Calculated properties

compound  symmetry  system  functional  remark  result
cubic Ca-Ag-In compound Ca2AgIn  Fm-3m, #225  -  HSE06 hybrid DFT  without LO-TO splitting  highest zone-center phonon frequency 182 cm-1
enargite-type Cu3PS4  -  +0.8% biaxial strain parallel to (001)  DFT (PBEsol)  -  computed smallest direct gap 0.990 eV